Computed values

Compound	Symmetry	Case	Functional	Result
Sn₂As₂Te₅	P3̄m1	(0001) surface	r2SCAN+rVV10	ionization energy 4.95 eV
NbPd₂Te₃	P2₁/m	-	r2SCAN	magnetic moment 0.00 μB per atom
PuNbO4	C2/c	-	HSE06	formation energy -3.18 eV per atom
Sr₃SbP	P2₁/c	-	r2SCAN+rVV10	volume 34.0 Å³ per atom